Computed values

compound	symmetry	case	functional	volume [Å3/atom]
scandium gallium aluminum nitride (ScGa2AlN4)	No. 156	-	PET-OMat-S (machine-learned potential)	12.2
HgNPSi	No. 156	-0.75% uniaxial deformation along [11-20]	DFT (PBE)	17.7